According to DFT-LDA, In2AsP in P4/mmm (remark: doubtful) has an average band velocity magnitude at E_F of 6.673 10⁵ m/s.